Computed values

Compound; Case; Method; Remark; lg(r_net / s⁻¹) per site, competing pathways excluded, T = 150 °C; lg(r_net / s⁻¹) per site, competing pathways excluded, T = 250 °C; lg(r_net / s⁻¹) per site, competing pathways excluded, T = 350 °C
amorphous SiO2 film surface with an areal OH density of 4.1/nm²; "reaction O-H* + HfCp(OMe)3 → O-Hf(C5H5)(OMe)2* + MeOH (HfCp(OMe)3 = (cyclopentadienyl)trimethoxohafnium) at a full inhibitor layer of (dimethylamino)trimethylsilane (bound by SiMe3(NMe2) + H* → SiC3H9* + C2H7N; 2.8 per nm²), less one molecule per cell,, 10 Pa gas pressure, 1.45 nm² cell"; transition-state theory on r2SCAN+rVV10; "not checked against measurements; one patch of a glass that a learned potential made; the slab has a lower form; with estimated vibrations"; 2.6; 1.1; 0.1